DFT results

| compound | space group | system | method | remark | result | observed |
|---|---|---|---|---|---|---|
| KAlSb$_{4}$ | #62 | - | r²SCAN+rVV10 | - | highest principal lattice thermal conductivity (LTC) at 300 K from an r2SCAN phonon BTE calculation 3.30 W/(m·K) | - |
| Cu2SiTe3 | Cc | - | HSEsol | - | calculated direct band gap 1.10 eV; volumetric mass density 5.87 g/cm³; signed distance to the hull of all other phases (positive above) -5 meV/atom | Cu2SiTe3 (cubic): density = 5.47 g/cm³ (possibly tetragonal) |
| ScRu$_{3}$Al$_{2}$ | #65 | - | PBEsol | - | B$_{0}$ 190 GPa | - |
| K$_{2}$Cd$_{3}$Te$_{4}$ | #62 | - | r²SCAN+rVV10 | - | net magnetization 0.00 μ_B/atom | - |
| orthorhombic CaTiO$_{3}$ | - | - | r2SCAN | - | calculated direct band gap 2.86 eV | smallest direct gap = 3.5 eV (orthorhombic perovskite, Gamma-Gamma, approximate) |
| RuTeSe (201) surface | #198 | - | r²SCAN+rVV10 | - | γ$_{surf}$ 1.49 J m-2 | - |
| Zr2Mn3Ni | R-3m | j: 1.1, double counting: fixed, bands: r2scan, kelvin: 600 | r²SCAN+DMFT at 600 K with J = 1.1 eV and a fixed double counting | - | relative resistivity variation (assumed scattering rate 1/τ → 0.1/τ) 2 %; DMFT power factor in the paramagnetic state at 600 K 0.0 μW/(cm K²); κ$_{e}$(600 K) from paramagnetic DMFT 11.0 W/(m·K) | - |
| Ir$_{3}$Si (112) surface | #140 | - | PBEsol | - | WF 5.13 eV | - |
| Pd$_{3}$Zn | #139 | - | r2SCAN | - | B$_{0}$ 170 GPa | - |
| Mn2FeB2 | P4/mbm | - | r2SCAN | - | modulus of rigidity 163 GPa; E-modulus 393 GPa | - |
| Li$_{6}$Mg (21$\bar{3}$1) surface | #148 | - | r2SCAN | - | γ$_{surf}$ 0.56 J m-2 | - |
| SiTe$_{2}$ | #122 | - | HSE06+D3 | - | calculated direct band gap 1.70 eV; calculated energy gap including spin-orbit interaction 1.03 eV; volumetric mass density 5.12 g/cm³; signed distance to the hull of all other phases (positive above) 12 meV/atom | SiTe2 (CdI2 type, P-3m1): density = 4.39 g/cm³ (pycnometry) |
| YPd$_{5}$Al$_{2}$ | #139 | - | r2SCAN | - | cell volume per atom 15.7 Å^3/atom | - |
| BiMgO$_{3}$ | #146 | temperature: 300, mass of: Mg, mass: 65.4 | Boltzmann equation in r²SCAN, with Mg's mass set to 65.4 | - | share of κ$_{lat}$ due to interband phonon tunnelling at 300 K (r2SCAN, Boltzmann equation, mass substitution on one element) 11.00 %; Γ$_{4ph}$/Γ$_{total}$ of heat-carrying phonons at 300 K (r2SCAN, BTE, mass of one element changed) 6.0 %; κ-weighted median phonon MFP at 300 K with mass substitution on one element (Boltzmann transport, r2SCAN meta-GGA) 61.4 nm; κ$_{L}$ along a at 300 K (BTE, r2SCAN, one element's mass modified) 3.52 W/(m·K); κ$_{l}$,b (300 K, BTE, r2SCAN, mass substitution on one element) 3.52 W/(m·K); r²SCAN Boltzmann transport lattice thermal conductivity κ$_{lat}$ along c at 300 K with an artificial mass for one element 3.62 W/(m·K) | - |
| Ca$_{4}$Hg$_{3}$Bi | #139 | - | r2SCAN | - | cell volume per atom 27.7 Å^3/atom | - |
| BaY$_{2}$CoO$_{5}$ | #71 | - | r²SCAN+U | - | calculated direct band gap 2.40 eV; calculated energy gap including spin-orbit interaction 2.40 eV | - |
| La$_{2}$MgGeO$_{6}$ | #148 | - | Boltzmann equation in r²SCAN | - | fraction of the phonon thermal conductivity carried by interband tunneling at 300 K (r2SCAN BTE) 12.93 %; ratio of maximum to minimum directional lattice thermal conductivity at 300 K from the Boltzmann transport equation with the r2SCAN functional 1.40; lowest directional κ$_{L}$ at 300 K (r2SCAN, phonon BTE) 2.63 W/(m·K); average relative linewidth ⟨Γ/ω⟩ at 300 K from the r2SCAN phonon Boltzmann equation 2.95 %; Tr(κ$_{L}$)/3 (r2SCAN, T = 300 K) 2.98 W/(m·K) | - |
| GeTeO5 | P21 | - | r2SCAN | - | heat of formation -1.28 eV atom⁻¹ | - |
| CsAg$_{5}$S$_{3}$ | #51 | - | r2SCAN | - | volumetric mass density 5.91 g/cm³; signed distance to the hull of all other phases (positive above) 22 meV/atom; cohesive energy per atom 3.03 eV atom⁻¹ | - |
| defect chalcopyrite ZnGa$_{2}$Se$_{4}$ | - | - | HSE06 | - | calculated band gap 2.49 eV | band gap = 2.2 eV (defect chalcopyrite, 298 K, approximate) |
| Zr$_{4}$SiC$_{3}$ | #194 | - | r²SCAN, for the best-conducting or the mean polarisation | above a zero of ε1 at 0.77 eV that is too damped to count | E$_{pl}$ of the lowest plasmon mode (best-conducting or average polarization) 19.76 eV | - |
| ScMoO$_{4}$ | #60 | - | Boltzmann equation in the hybrid HSE06 | without scattering by spins, k-mesh untested | max-to-min anisotropy ratio of the phonon thermal conductivity at 300 K from HSE06 BTE calculations 1.10; HSE06 Boltzmann-transport lattice thermal conductivity κ$_{l}$ along the poorest-conducting direction at 300 K 6.50 W/(m·K); orientation-averaged phonon thermal conductivity at 300 K calculated with the HSE06 hybrid functional 6.9 W/(m·K) | - |
| VF$_{2}$ | #136 | - | r²SCAN with the gap of HSE06, with independent particles | - | extinction coefficient k of the film at 193 nm 0.12; refractive index n of the film at 193 nm 1.48 | - |
| antiperovskite Mn4N | Pm-3m | - | r2SCAN | - | heat of formation -0.31 eV atom⁻¹ | formation enthalpy = -30.3 kcal/mol (ε, 298.15 K, combustion calorimetry) |
| Li$_{2}$Zn$_{3}$F$_{8}$ | #12 | - | Boltzmann equation in r²SCAN | - | wave-like tunneling fraction of the lattice thermal conductivity at 300 K calculated with r2SCAN 10.86 %; ratio of maximum to minimum directional lattice thermal conductivity at 300 K from the Boltzmann transport equation with the r2SCAN functional 2.10; lowest directional κ$_{L}$ at 300 K (r2SCAN, phonon BTE) 2.69 W/(m·K); average frequency-normalised phonon broadening at 300 K at the r2SCAN level 3.6 %; lattice thermal conductivity (κ$_{xx}$ + κ$_{yy}$ + κ$_{zz}$)/3 at 300 K (r2SCAN, BTE) 4.51 W/(m·K) | - |
| Sb3SiSe6 | R3 | (01-12) surface | r²SCAN+rVV10 | perhaps lowered by a distortion | γ$_{surf}$ 0.20 J m-2 | - |
| Sr$_{3}$Pt$_{2}$ | #148 | - | r²SCAN+rVV10 | - | volumetric mass density 7.44 g/cm³; signed distance to the hull of all other phases (positive above) -15 meV/atom; cohesive energy per atom 4.38 eV atom⁻¹; total density of states (TDOS) at E$_{F}$ 0.39 per eV per atom | - |
| layered LiNbO$_{2}$ | - | - | HSE06 | - | heat of formation -2.49 eV atom⁻¹ | - |
| CdAsP | Pna21 | - | HSEsol | - | heat of formation -0.13 eV atom⁻¹ | - |
| HgGeS | Pmmn | - | r²SCAN+rVV10 | - | bandwidth of hyperbolic dispersion 0.00 eV; CIELAB chroma C*$_{ab}$ 3; CIELAB L* 78; a* (redness/greenness) -2; color coordinate b* -3; solar absorptance of a flat surface 52 % | - |
| Ta | Im-3m | - | r2SCAN | - | ratio of the two largest principal plasma energies (smaller/larger) 1; solar absorptance of a flat surface 32 %; visible light transmission (VLT) at 200 nm film thickness 0.00 %; LSPR quality factor −ε′/ε″ (λ = 555 nm) 0.00; optical reflectance for 555 nm light 33 %; absolute reflectance anisotropy between polarizations at 555 nm 0 points | - |
| SiTeS | P21/c | (100) surface | r²SCAN+rVV10 | - | γ$_{surf}$ 0.11 J m-2 | - |